DFT results

## NbW$_3$S$_5$Se$_3$ (P3m1, No. 156)
r²SCAN+D3(BJ) results
lattice constant a: 3.253 Å
lattice constant c: 25.16 Å

## ordered AlGaSe0.25S0.25Te2.5 (P1)
r²SCAN results
energy of formation: -0.55 eV per atom

## Hf$_5$S$_5$Se$_3$Te$_2$ (Cm, No. 8), neutral Te-on-Se antisite (Te$_\text{Se}$) (site 3 of 3), supercell size: 30 atoms
r²SCANh results
calculated widest gap near the Fermi level: 0.671 eV
calculated gap between filled and empty levels: 0.671 eV

## ZrTiSe3Te (P3m1), Hf substituting for Ti, 1 in 4
rVV10 results
substitution energy: -0.40 eV